- NiPtPd$_8$Bi$_2$ (space group C2/m, monoclinic), at 1.5 gigapascals: DFT (PBEsol) volume per atom 16 Å³/atom
- ordered Mg$_{0.5}$Zn$_{0.5}$ZrRh (space group Imma, orthorhombic): r2SCAN+rVV10 heat of formation -0.5 eV per atom
- Ta4Nb3 (space group P6/mmm), -2.4% biaxial strain in the (0001) plane: AM05 electronic density of states near the Fermi level (within about 0.2 eV) 0.833 states/eV per atom, elastic strain energy 23.79 meV per atom, mean biaxial stress (tension positive) -9.662 GPa
- Al$_5$P$_2$AsN$_2$ (space group I$\bar{4}$m2, tetragonal): DFT (PBEsol) volume per atom 16 Å³/atom
- Ca2ZnO3 (space group Cmc21): DFT (PBEsol) static dielectric constant κ 10
- TiNiCuAl (space group F$\bar{4}$3m, cubic), at 4 gigapascals: r2SCAN meta-GGA lattice parameter a 5.864 Å, mass density 6.494 g/cm³, average distance from each atom to its closest neighbor 2.539 Å, shortest Ti–neighbor distance in the first coordination shell 2.539 Å, longest Ti–X distance (X = first-shell neighbor) 2.539 Å, volume change -2.276 %
- Bi$_2$ScO$_4$F (space group C2/m, monoclinic): DFT (PBEsol) B$_0$ 109 GPa
- Sr$_2$Pd (space group I4/mcm, tetragonal): DFT (PBEsol) heat of formation -0.4 eV per atom